Calculated properties

SiO<sub>2</sub> model cluster Si(OH)F<sub>2</sub>-OSiH<sub>3</sub> at the third transition state of its silicon–oxygen bond cleavage by H<sub>3</sub>PO<sub>4</sub> in aqueous medium, 1 further explicit water, etchant at 1 mol/L, associative path; at this point: Si-O breaks by B3LYP-D4/C-PCM -> Si-O distance (bond to the leaving group) 2.223 Å, magnitude of the imaginary frequency 116 cm-1